| Formula | System | Theory | Remark | Segregation energy ΔE_seg from the energetically preferred site in bulk RuAl (negative = attractive) [eV] |
|---|---|---|---|---|
| C occupying an interstitial site at an asymmetric Σ = 75 grain boundary (52.2°, boundary planes (3 4̄ 0) and (2 1̄1 10)) in CsCl-type RuAl | position 40 in the MLIP stability order of 125 sites (most stable = 1), coverage of 0.75 solute atoms per nm² | DFT-r2SCAN | not checked against measurements; the solute changed the boundary's structure | -0.22 |